* amorphous InGaZnO4, Zn atom (bonded to 4 O; 2.43 Å from the defect) at interstitial H (charge +1; as a hydroxyl; nearest metals Ga at 2.4 Å, Zn at 2.4 Å, Zn at 2.5 Å, Zn at 2.8 Å and Ga at 2.9 Å): r²SCAN (remark: such values missed their lab check; a learned potential made the glass) C_Q (e²qQ/h) of ⁶⁷Zn -22.6 MHz, quadrupolar asymmetry 0.27
* HfCp2Me2 adsorbed on amorphous SiO2 with 4.1 F per nm², coverage 0.69 per nm², intact: r²SCAN+rVV10 (remark: one small patch, and a learned potential made the glass; the surface is metastable, as it has a lower form) adsorbate net charge from Bader analysis 0.04 e, vacuum energy level shift on adsorption -0.19 eV